Computed values

Calculations on Cu substituting for Ni in MnNiTi2O6 (R3) (1 in 4) with DFT (PBE) yield a substitution energy E_sub of 0.35 eV. With PET-OMat-S (machine-learned potential), we obtain for gallium replacing silicon (Ga_{Si}) in manganese silicon nitride (MnSiN₂) (Pna2₁, No. 33) (site fraction 1/8) a substitution energy E_sub of 1.89 eV. With DFT (PBEsol), we obtain for the neutral hydrogen self-interstitial (Hᵢ) in LaYH₂O₄ (Pm, No. 6) (32 atoms per supercell) a largest host-atom relaxation distance of 0.150 Å. Calculations on In substituting for Al in GaAlP2 (I-42d) (1 in 8) with DFT (PBE) (remark: doubtful: it includes the strain energy of another functional's geometry) yield a substitution energy E_sub of 1.01 eV. With DFT (PBE), we obtain for the (11-20) surface of wurtzite ZnTe (P63mc) (8.6 Å film) (remark: doubtful: it includes the strain energy of another functional's geometry) an E_surf of 0.19 J m-2. In the lab, ZnTe (F-43m) shows a surface energy of 0.56 J/m² ((110) face, fracture energy, fracture experiments). Calculations on Ta₂Mo₂C₃ (Cm, No. 8) with DFT (PBEsol) yield a near-Fermi-level density of states (DOS, window half-width ≈ 0.4 eV) of 0.484 states/eV per atom. Calculations on a neutral silicon vacancy (V_{Si}) in α-cristobalite silicon(IV) oxide (P4₁2₁2, No. 92) (O-rich limit, 24-atom supercell) with PBE+D3(BJ) (remark: doubtful: it includes the strain energy of another functional's geometry) yield an E_f of 7.27 eV. With DFT (PBEsol), we obtain for bismuth replacing sulfur (Bi_{S}) (site 3 of 5) in Cd₃Zn₃S₅Se (P3m1, No. 156) (site fraction 1/15) an a-axis lattice constant of 3.983 Å, a unit-cell edge length c of 20.05 Å, a ⟨dNN⟩ (dopant site, 4-fold coordination) of 2.779 Å and an atomic volume change ΔΩ/Ω0 of 2.072 %.